SrCaNBr (P63mc) | LDA (remark: doubtful) | hole conductivity effective mass (directional harmonic mean): 2.723 m0